Simulation summary

* C at the Σ17 (410)[001] symmetric tilt grain boundary in fcc Cu, interstitially segregated, 3.79 solute atoms per square nanometre: r²SCAN minimum C-Cu internuclear distance 1.84 Å, net atomic charge of the C solute from Bader analysis -1.08 e, change in grain boundary normal expansion with respect to the clean boundary 0.14 Å